Simulation summary

Within r²SCAN, orthorhombic Tl₂PdSe₂ [Pbam] is found to have a net moment of 0.00 μB per atom.
Within r2SCANh, hexagonal SrIn₂P₂ [P6₃/mmc] is found to have a net moment of 0.00 μB per atom.
Within r²SCAN, orthorhombic germanium(II) fluoride (GeF₂) [P2₁2₁2₁] is found to have a net moment of 0.00 μB per atom.
Cu3Au-type VIr₃ was studied in r²SCAN, where its net moment equals 0.00 μB per atom.
cubic hafnium vanadate [Pa3̄] was studied in r²SCAN, where its net moment equals 0.00 μB per atom.
PtAs [P21/c] was studied in r²SCAN, where its net moment equals 0.00 μB per atom.
Lu2WO6 [P2/c] was studied in r²SCAN, where its net moment equals 0.00 μB per atom.
Within r2SCAN+rVV10, orthorhombic LiAuS [Fddd] is found to have a net moment of 0.00 μB per atom.
Within r²SCAN, CaAlGe2 [P-3m1] is found to have a net moment of 0.00 μB per atom.
NaAlGe [P4/nmm] was studied in r²SCAN, where its net moment equals 0.00 μB per atom.
orthorhombic In₃PS₃ [Pmn2₁] was studied in LAK, where its net moment equals 0.00 μB per atom.
orthorhombic Co₂Pt [Pnma] was studied in r²SCAN, where its net moment equals 1.42 μB per atom.